Simulation summary

Compound	Symmetry	Method	Result
orthorhombic Co1 Ni1 Y1	#74	r2SCAN	largest spin moment within a sphere 1.56 μB
orthorhombic Ba2 Co3 N2	#64	r2SCAN	largest spin moment within a sphere 1.70 μB; best other order less best altermagnet -1.8 meV per magnetic atom